First-principles data

LDA on rescaled PBEsol geometries run on RuAl (Pm-3m), [1-11] step on the (110) surface, unreconstructed, monatomic height (remark: the same calculation in r2SCAN+rVV10 missed its lab check) finished: isolated-step energy per unit length (extrapolated from terrace widths of 6.1 to 13.4 Å) = 162.2 meV/Å